First-principles data

wurtzite gallium(III) nitride [#186], cadmium substituting for gallium neighboring cadmium substituting for gallium, charge +1, spin 3/2, about C1 symmetry, nucleus: Ga with 4 N at 1.94 Å, 5.18 Å from the atom with the most spin by hybrid DFT (HSE06) => quadrupole coupling eQVzz/h of ⁶⁹Ga 11.3 MHz, field-gradient asymmetry η 0.34, net spin on the atom (in its Voronoi cell) -0.006 electrons, net s spin on the atom (in its PAW sphere) -0.005 electrons, net p spin on the atom (in its PAW sphere) -0.008 electrons, net d spin on the atom (in its PAW sphere) 0.008 electrons
monoclinic gallia, carbon substituting for oxygen neighboring beryllium substituting for gallium, charge 0, spin 1/2, on the Ga site with 4 O at a mean 1.84 Å and the O site with 3 Ga at a mean 1.87 Å, about C1 symmetry, nucleus: Ga with 4 O at 1.81 to 2.01 Å, 2.83 Å from the atom with the most spin by r2SCAN on HSE06 geometries (remark: this charge is never the stable one) => quadrupole coupling eQVzz/h of ⁶⁹Ga 48.1 MHz, net spin on the atom (in its Voronoi cell) 0.014 electrons